Computed values

InRu2Th2(201) surface (P4/mbm, no. 127) / RPBE / nitrogen adsorption energy calculated with the RPBE functional: -0.47 eV
Ir3Zn (Imm2), (010) surface / RPBE / nitrogen adsorption energy calculated with the RPBE functional: -0.16 eV / oxygen adsorption energy calculated with the RPBE functional: 0.57 eV / difference in energy of adsorption (N minus O) at the GGA-RPBE level: -0.73 eV
AgLaSi(11-21) surface (P-62m, no. 189) / RPBE / nitrogen adsorption energy calculated with the RPBE functional: -1.01 eV
PrMgSn (Pnma), (210) surface / RPBE / nitrogen adsorption energy calculated with the RPBE functional: -0.49 eV
CsCl-type AuMg(110) surface / RPBE / nitrogen adsorption energy calculated with the RPBE functional: 1.12 eV
Os3Hf2LiSi3(131) surface (Amm2, no. 38) / RPBE / nitrogen adsorption energy calculated with the RPBE functional: -1.22 eV
Ru2Os2B3 (R3m), (0001) surface / RPBE / nitrogen adsorption energy calculated with the RPBE functional: -0.57 eV / oxygen adsorption energy calculated with the RPBE functional: 0.08 eV / difference in energy of adsorption (N minus O) at the GGA-RPBE level: -0.65 eV
GaMgLa(11-21) surface (P-62m, no. 189) / RPBE / nitrogen adsorption energy calculated with the RPBE functional: -1.34 eV
ThRu3B2 (P6/mmm), (11-21) surface / RPBE / nitrogen adsorption energy calculated with the RPBE functional: -1.21 eV
TcMoP(210) surface (Pnma, no. 62) / RPBE / nitrogen adsorption energy calculated with the RPBE functional: -1.19 eV
Ru2EuCP(110) surface (Cmcm, no. 63) / RPBE / nitrogen adsorption energy calculated with the RPBE functional: -0.86 eV / oxygen adsorption energy calculated with the RPBE functional: -0.97 eV / difference in energy of adsorption (N minus O) at the GGA-RPBE level: 0.11 eV
V3GeN(130) surface (Cmcm, no. 63) / RPBE / nitrogen adsorption energy calculated with the RPBE functional: -0.89 eV
Pt2RuHo3(103) surface (P4/mmm, no. 123) / RPBE / nitrogen adsorption energy calculated with the RPBE functional: -1.36 eV
Pa2Ni6Ru2P (Amm2), (010) surface / RPBE / nitrogen adsorption energy calculated with the RPBE functional: -0.87 eV
NiEuC2(111) surface (Amm2, no. 38) / RPBE / nitrogen adsorption energy calculated with the RPBE functional: -0.40 eV
Ni2FeP(001) surface (I-4, no. 82) / RPBE / nitrogen adsorption energy calculated with the RPBE functional: -0.07 eV / oxygen adsorption energy calculated with the RPBE functional: 0.12 eV / difference in energy of adsorption (N minus O) at the GGA-RPBE level: -0.19 eV
RhNi7Ce2P(010) surface (Amm2, no. 38) / RPBE / nitrogen adsorption energy calculated with the RPBE functional: -0.90 eV
Rh6EuSb4(0001) surface (P-6m2, no. 187) / RPBE / nitrogen adsorption energy calculated with the RPBE functional: -0.37 eV / oxygen adsorption energy calculated with the RPBE functional: -0.04 eV / difference in energy of adsorption (N minus O) at the GGA-RPBE level: -0.33 eV
La3Pd4Zn4 (Immm), (011) surface / RPBE / nitrogen adsorption energy calculated with the RPBE functional: -0.46 eV
NiSc3C4(112) surface (Immm, no. 71) / RPBE / nitrogen adsorption energy calculated with the RPBE functional: -0.88 eV
NiLaBC(001) surface (P4/nmm, no. 129) / RPBE / nitrogen adsorption energy calculated with the RPBE functional: -0.94 eV / oxygen adsorption energy calculated with the RPBE functional: -0.69 eV / difference in energy of adsorption (N minus O) at the GGA-RPBE level: -0.25 eV
NiThC2(111) surface (Amm2, no. 38) / RPBE / nitrogen adsorption energy calculated with the RPBE functional: -1.69 eV
Pt2GdLiP2(11-21) surface (P-3m1, no. 164) / RPBE / nitrogen adsorption energy calculated with the RPBE functional: -0.31 eV
L12 Ir3Zr(111) surface (Pm-3m, no. 221) / RPBE / nitrogen adsorption energy calculated with the RPBE functional: -0.85 eV / oxygen adsorption energy calculated with the RPBE functional: -0.30 eV / difference in energy of adsorption (N minus O) at the GGA-RPBE level: -0.55 eV
Rh3La(0001) surface (R-3m, no. 166) / RPBE / nitrogen adsorption energy calculated with the RPBE functional: -0.34 eV
Co2SmB2(001) surface (I4/mmm, no. 139) / RPBE / nitrogen adsorption energy calculated with the RPBE functional: -1.20 eV
TbPdGa2 (Cmcm), (010) surface / RPBE / nitrogen adsorption energy calculated with the RPBE functional: -0.44 eV
tricobalt boride(110) surface (Pnma, no. 62) / RPBE / nitrogen adsorption energy calculated with the RPBE functional: -0.64 eV / oxygen adsorption energy calculated with the RPBE functional: -0.81 eV / difference in energy of adsorption (N minus O) at the GGA-RPBE level: 0.17 eV
PtRh2Re(001) surface (P4mm, no. 99) / RPBE / nitrogen adsorption energy calculated with the RPBE functional: -0.62 eV / oxygen adsorption energy calculated with the RPBE functional: 0.32 eV / difference in energy of adsorption (N minus O) at the GGA-RPBE level: -0.93 eV
RuNdSi(001) surface (P4/nmm, no. 129) / RPBE / nitrogen adsorption energy calculated with the RPBE functional: -0.81 eV
GaRhSc2(001) surface (P4/mmm, no. 123) / RPBE / nitrogen adsorption energy calculated with the RPBE functional: -2.42 eV
Tm2BC2 (I4/mmm), (110) surface / RPBE / nitrogen adsorption energy calculated with the RPBE functional: 0.37 eV